Simulation summary

GaP (space group F-43m, cubic), C replacing P at the coherent twin interface with (111) twin plane, ortho-twin, in the -1 charge state | r²SCAN (VASP) | QTAIM charge of C in the site adjacent to the fault plane: -1.3 e | closest carbon–gallium contact at the position nearest the plane of the fault: 2.036 angstrom | C off-site displacement (site nearest the fault plane): 0.00 angstrom | carbon Bader net charge away from the fault (bulk-like site): -1.3 e | minimum C–Ga distance far from the fault plane: 2.036 angstrom | off-site shift Δr(C) at a site remote from the fault: 0.01 angstrom